Mg2Pd3O8 (C2/m) by HSE -> electronic permittivity 6.00, refractive index 2.45, birefringence 0.640, reflectance below the gap 0.176, electronic polarisability 21.9 Å³ per formula unit